Simulation summary

Within hybrid DFT (HSE06), ordered BeSnAs0.5P1.5 in C2 is found to have a calculated band gap E_g of 1.46 eV.
chalcopyrite AgAlS2 in I-42d was studied in hybrid DFT (HSE06), where its minimum direct CB1–CB2 splitting near the CBM (HSE06, up to 5 eV) equals 0.58 eV.
Na5AsS4Br2 (010) in Amm2 was studied in r²SCAN+rVV10, where its surface energy equals 0.37 J m-2.
ordered Bi2Se2.5S0.5 in C2/m was studied in r²SCAN+rVV10, where its shear modulus μ equals 20 GPa and its Young's modulus E equals 51 GPa.
Within phonons alone in r²SCAN, at 300 K, La3CoZn in C2/m is found to have a conduction-electron mean free path at 300 K calculated with r2SCAN plus any correction for spin-orbit interaction of 1.9 nm and an electron-phonon resistivity ρ_e-ph at T = 300 K of 177.23 μΩ cm.
LuMoO4 in C2/c was studied in r²SCAN+U (remark: without LO-TO splitting), where its highest-frequency Γ mode without LO–TO splitting equals 808 cm^-1.
Sr2ZnS3 in Pnma was studied in DFT (r2SCAN), where its high-frequency dielectric constant ε_∞ (r2SCAN) equals 4.86.
The (011) surface of CaUPt2Ge2 in Pmn21 was studied in DFT (r2SCAN), where its surface energy equals 1.02 J m-2.
Rb7O2Br3 in I4/mmm was studied in r²SCAN+rVV10, where its mean atomic volume equals 33.8 Å3/atom.
Within hybrid DFT (HSE06), Ca2GaGeN in P2_1/m is found to have a calculated smallest direct band-gap energy E_g,dir of 1.28 eV.
Within DFT (r2SCAN), SrGa12O19 in P6_3mc is found to have a ΔE_f of -2.17 eV/atom.
Within DFT (r2SCAN), AuInS2 in P63/mmc is found to have a density of 6.54 g/cm³, a decomposition energy (negative if stable) of -12 meV atom⁻¹ and a cohesive energy E_c of 3.45 eV/atom.
Within r²SCAN+rVV10, without spin-orbit coupling, averaged at 300 K, over all directions, CaMg2P2 in P-3m1 is found to have a direction-averaged hole mass of 0.50 m₀.
Y2Ni2Sn (001) in Immm (spin-unpolarized) was studied in DFT (PBEsol), where its vacuum work function equals 2.40 eV.
Within DFT (r2SCAN), InHf4N3 in R3m is found to have a ρ_ph(300 K) along the best-conducting direction (r2SCAN) of 38.22 μΩ cm, a ρ_max/ρ_min over crystal directions in r2SCAN of 1.48, a phonon contribution to the resistivity at 77 K (Ziman formula, r2SCAN meta-GGA) of 5.77 μΩ cm, a phonon-limited (1/ρ)(dρ/dT) at T = 300 K from r2SCAN of 0.404 % per K, a τ_Drude (300 K, r2SCAN) of 13.1 fs and a r2SCAN plasma frequency of 2.95 eV.
BaIn2 in Imma (spin-orbit: if heavy) was studied in DFT (r2SCAN), where its ω_log (r2SCAN, with any SOC correction) equals 9.4 meV, its r2SCAN λ⟨ω²⟩ with spin-orbit correction where applied equals 21 meV² and its pair-breaking current density in the absence of defects equals 0.00 MA/cm².
Within r²SCAN, for the best-conducting or the mean polarisation, TiVC2 in R-3m (remark: above a zero of ε1 at 1.18 eV that is too damped to count) is found to have a ħω_p of the lowest plasmon (most conductive polarisation or polarisation average) of 12.48 eV.
Gd2Cu2Sn in Cmmm was studied in Meep, on r²SCAN, where its polarization extinction ratio (PER) of the wire grid at 365 nm equals 25.8 dB and its wire-grid transmission for the passed polarisation at 365 nm equals 65 %.
Within DFT (r2SCAN), ErCoGe2 in Cmcm is found to have a mean atomic volume of 17.1 Å3/atom.
Sc4SeS4 in C2/m was studied in phonons alone in r²SCAN, at 300 K, where its conduction-electron mean free path at 300 K calculated with r2SCAN plus any correction for spin-orbit interaction equals 4.6 nm and its electron-phonon resistivity ρ_e-ph at T = 300 K equals 45.87 μΩ cm.
Within r²SCAN+rVV10, Bi6NpO12 in R-3 is found to have a phonon mean-free-path at a normalised accumulated thermal conductivity of 0.5 at 300 K (Peierls–Boltzmann equation, r²SCAN) of 26.5 nm and a four-phonon (4ph) share of scattering among the phonons responsible for heat transport at 300 K from the Peierls–Boltzmann equation in r2SCAN of 11.0 %.
Within DFT (r2SCAN), Ru2CrGe in Fm-3m is found to have an absorption length at 30.4 nm (TDDFT) of 20.4 nm, an absorption length at 58.4 nm (TDDFT) of 6.3 nm, a 30.4 nm reflectivity calculated with time-dependent DFT of 0.70 % and a 58.4 nm reflectivity calculated with time-dependent DFT of 19.8 %.
Eu2SiS4 in P2_1/m was studied in DFT (r2SCAN) (remark: the magnetic order is undecided), where its largest site-resolved magnetic moment equals 6.86 μ_B, its saturation magnetic polarisation J_s equals 0.99 T and its energy gain of the FM state over the most stable alternative spin configuration equals 2 meV per magnetic atom.
Within the Boltzmann equation for a metal (on r²SCAN's electron-phonon coupling, with PBEsol's spin-orbit correction), TaMo2B2 in P4/mbm is found to have a conduction-electron mean free path at 300 K calculated with r2SCAN plus any correction for spin-orbit interaction of 3.6 nm, an electron-phonon resistivity ρ_e-ph at T = 300 K of 37.74 μΩ cm, a r2SCAN square-wire resistivity ρ (w = 8 nm, T = 300 K, any SOC correction included) of 46.7 μΩ cm, a Drude relaxation time at 300 K (r2SCAN, with any spin-orbit correction) of 6.1 fs, a resistivity anisotropy ρ_max/ρ_min (r2SCAN, with any spin-orbit correction) of 1.60 and an electrical resistivity due to phonon scattering at 300 K in the direction of highest conductivity (r²SCAN plus any spin-orbit coupling correction) of 33.02 μΩ cm.
Ba3Ge2As4 in P2_1/c was studied in r²SCAN+rVV10 (remark: without LO-TO splitting), where its highest-frequency Γ mode without LO–TO splitting equals 261 cm^-1.
Within DFT (r2SCAN), YMg2In3 in Cmmm is found to have a r2SCAN λ⟨ω²⟩ with spin-orbit correction where applied of 74 meV² and an ω_log (r2SCAN, with any SOC correction) of 11.8 meV.
AgGa2AsSe2 in I-4m2 was studied in DFT (r2SCAN), where its density equals 5.48 g/cm³, its decomposition energy (negative if stable) equals 23 meV atom⁻¹ and its cohesive energy E_c equals 3.23 eV/atom.
Within r²SCAN+U, BaCu(PO4)F in P2_12_12_1 is found to have a density of 5.02 g/cm³ and a decomposition energy (negative if stable) of -27 meV atom⁻¹.
Within Boltzmann equation in r²SCAN, RbAs in P2_12_12_1 is found to have a relative coherence contribution to the lattice thermal conductivity at 300 K (BTE, r2SCAN) of 20.79 %, a r2SCAN Boltzmann-transport lattice thermal conductivity anisotropy (highest/lowest direction) at 300 K of 1.95, a 300 K lattice thermal conductivity (LTC) in the lowest-κ direction from r2SCAN Boltzmann transport calculations of 0.39 W m-1 K-1, a ⟨Γ/ω⟩ (phonon BTE, r2SCAN, 300 K) of 3.77 % and a BTE-calculated mean phonon thermal conductivity κ_ph at 300 K using the r²SCAN functional of 0.52 W m-1 K-1.
Within DFT (r2SCAN), Hf4C3 in C2/m is found to have a net magnetic moment μ of 0.00 μB per atom.
RbSmSe4 in P4/nbm was studied in r²SCAN+rVV10, where its mean atomic volume equals 28.5 Å3/atom.
Sc2ZnN (10-11) in P6_3/mmc was studied in DFT (r2SCAN), where its surface energy equals 1.27 J m-2.